Simulation summary

crystal & case & functional & remark & result \\
\hline
ZrC deposited on F-terminated diamond(111) & - & r2SCAN with HSE06 band edges & this method failed its lab check & Schottky barrier height for electrons 1.87 eV; Schottky barrier height for holes 3.42 eV \\
Au(001) on BP(110) (zinc blende structure) & - & r2SCAN+rVV10 with HSE06 band edges & - & Schottky barrier height for electrons 1.31 eV \\
Fm-3m TiC(100) on P63mc CdS(10-10) & - & r2SCAN+rVV10 with HSE06 band edges & this method failed a lab check: a barrier's change between two metals on one substrate & Schottky barrier height for electrons 0.94 eV; Schottky barrier height for holes 1.25 eV \\
orthorhombic CoAsS(010)/sulvanite-type Cu₃VSe₄(100) & - & r2SCAN+rVV10 with HSE06 band edges & - & valence band offset Ev(CoAsS) − Ev(Cu₃VSe₄) -0.12 eV; conduction band offset Ec(CoAsS) − Ec(Cu₃VSe₄) -0.03 eV \\
orthorhombic Ru₄Si₃(001) on an orthorhombic Bi₂GeO₅(110) substrate & - & r2SCAN+rVV10 & - & minimum distance across the interface d_min 1.68 Å; interface dipole 1.70 eV \\
tetragonal HfO₂(101) on a rhombohedral Sb₂Te₃(0001) substrate & - & r2SCAN+rVV10 & - & ideal work of separation (W_sep) 0.42 J/m^2; minimum distance across the interface d_min 2.92 Å; interface dipole 0.17 eV \\
WB2 on Si(111) & - & DFT-r2SCAN & - & specific interface energy γi 1.53 J/m^2 \\
C49-TiSi₂(010)/Si(001) interface with P substituted for Si & 1.69 × 10¹⁴ atoms per square centimeter & DFT-r2SCAN & the contact is strongly strained; the reference site may not be converged; an idealized interface; this method failed its lab check & E_seg (from bulk Si) -1.68 eV; difference in dopant formation energy, interface minus bulk C49-TiSi₂ -1.05 eV; dopant partition energy in C49-TiSi₂ relative to the interior of silicon -0.63 eV \\
MgS₀.₁₈₇₅Se₀.₅₆₂₅Te₀.₂₅/Hg₀.₀₆₂₅Cd₀.₆₂₅Mg₀.₃₁₂₅Se interface, (001) orientation, at the in-plane lattice constant of ZnTe & - & HSE06+SOC & - & conduction band offset Ec(Hg₀.₀₆₂₅Cd₀.₆₂₅Mg₀.₃₁₂₅Se) − Ec(MgS₀.₁₈₇₅Se₀.₅₆₂₅Te₀.₂₅) -1.031 eV; valence band offset Ev(MgS₀.₁₈₇₅Se₀.₅₆₂₅Te₀.₂₅) − Ev(Hg₀.₀₆₂₅Cd₀.₆₂₅Mg₀.₃₁₂₅Se) -0.051 eV; calculated band gap Eg of MgS₀.₁₈₇₅Se₀.₅₆₂₅Te₀.₂₅ 2.894 eV; calculated band gap Eg of Hg₀.₀₆₂₅Cd₀.₆₂₅Mg₀.₃₁₂₅Se 1.812 eV \\
tetragonal Nb₅Si₃(110) on a rhombohedral GeTe(112̄0) substrate & - & r2SCAN+rVV10 with HSE06 band edges & this method failed a lab check: a barrier's change between two metals on one substrate & Schottky barrier height for electrons 0.54 eV \\
BaSi deposited on Si(001), with segregated In & - & r2SCAN with HSE06 band edges & this method failed its lab check & Schottky barrier height for electrons 0.47 eV; Schottky barrier height for holes 0.65 eV \\
Sr₀.₅Ba₀.₅HfO₃/CaZrO₃ interface, (001) orientation, at the in-plane lattice constant of PbZr₀.₂₅Hf₀.₇₅O₃ & - & a dielectric-dependent hybrid+SOC & this method failed a lab check: barrier for electrons & conduction band offset Ec(CaZrO₃) − Ec(Ba₀.₅Sr₀.₅HfO₃) 0.014 eV \\
CaLu/a-HfO₂ interface & - & DFT-r2SCAN & a learned potential made the glass; this method failed a lab check: effective work function on HfO₂ & effective metal work function 3.211 eV \\
P4/nmm PrOBr(001) on P-4m2 HgCdTe2(001) [zincblende (100)] & - & r2SCAN+rVV10 with HSE06 band edges & 4f levels left out & valence band offset Ev(PrOBr) − Ev(HgCdTe₂) -2.78 eV; conduction band offset Ec(PrOBr) − Ec(HgCdTe₂) 2.17 eV \\
orthorhombic BaMgF₄(010) on a tetragonal InGaAs₂(112) [zincblende (110)] substrate & - & r2SCAN+rVV10 & - & ideal work of separation (W_sep) 0.59 J/m^2; minimum distance across the interface d_min 2.20 Å; interface dipole -1.09 eV \\
tetragonal VNi₃(001) on a cubic RuSi(100) substrate & - & r2SCAN+rVV10 & this method failed a lab check: work of separation & ideal work of separation (W_sep) 4.78 J/m^2 \\